At the vdW-DF3-opt2 level, the neutral gallium self-interstitial in GaAlAs$_2$ in Pm (48-atom cell, from the pure elements) (remark: doubtful: it includes the strain energy of another functional's geometry) shows an energy of formation of 2.79 eV. At the WC level, the C2S(001) surface in C2/c (14.9 Å film) shows a theoretical bandgap energy of 4.06 eV. When Cu0.8Au0.2 (alloy) is measured, the mean surface energy is 1.16 J/m² (1123 K). According to DFT-r2SCAN, the (010) surface of AuCu4 in Immm (5.3 Å film) has a surface energy γ of 1.55 J m-2. At the DFT-HSE06 level, a neutral vacant oxygen site (3-fold site) in ZnIn$_2$TiO$_6$ in R3 (40-atom cell, from the pure elements) shows an energy of formation of 4.59 eV.